Computed values

According to r²SCAN, Pd₃Mg₂P₂ (C2/m) has a L* of 74, a colour parameter a* of -1, a CIE b* of 7 and a C*_ab of 7.
According to r²SCAN, GaBiSbO₆ (P3̄1c) has a L* of 50, a colour parameter a* of -10, a CIE b* of 4 and a C*_ab of 10.
At the r²SCAN level, In₄Rh₅Mg (P4/mmm) shows a L* of 77, a colour parameter a* of 1, a CIE b* of 4 and a C*_ab of 4.
At the r²SCAN level, LaPt9In2 (R-3m) shows a L* of 84, a colour parameter a* of 1, a CIE b* of 4 and a C*_ab of 4.
At the r²SCAN level, Fe3Co2 (I4/mmm) shows a L* of 77, a colour parameter a* of 1, a CIE b* of 1 and a C*_ab of 2.
At the r²SCAN level, Ga₃Ag₈ (C2/m) shows a L* of 89, a colour parameter a* of 0.00, a CIE b* of 3 and a C*_ab of 3.
According to r²SCAN, Rh₃ZrMg₂ (P4/mmm) has a L* of 76, a colour parameter a* of 2, a CIE b* of 5 and a C*_ab of 5.
At the r²SCAN level, α-ZrSb₂ shows a L* of 77, a colour parameter a* of 1, a CIE b* of -1 and a C*_ab of 1.
According to r²SCAN, RhY₆Se₃S₂ (C2/m) has a L* of 62, a colour parameter a* of 9, a CIE b* of 7 and a C*_ab of 11.
At the r²SCAN level, Zn₅Zr₃ (Cmmm) shows a L* of 77, a colour parameter a* of -1, a CIE b* of -1 and a C*_ab of 1.
According to r²SCAN, HfNi5Si (P4/mmm) has a L* of 83, a colour parameter a* of -2, a CIE b* of 6 and a C*_ab of 6.
According to r²SCAN, Zn₁₀Ag₂Y (Fmmm) has a L* of 83, a colour parameter a* of 0.00, a CIE b* of -1 and a C*_ab of 1.
According to r²SCAN, In₆Ir (P4/mmm) has a L* of 89, a colour parameter a* of 1, a CIE b* of 2 and a C*_ab of 2.
At the r²SCAN level, GaRhNb₆ (Pm3̄) shows a L* of 85, a colour parameter a* of 2, a CIE b* of 2 and a C*_ab of 2.
According to r²SCAN, Zn₂Pt₄Ti₃ (C2/m) has a L* of 75, a colour parameter a* of 2, a CIE b* of 4 and a C*_ab of 4.
At the r²SCAN level, AlAu₆Cu₂ (Fmmm) shows a L* of 84, a colour parameter a* of 9, a CIE b* of 12 and a C*_ab of 15.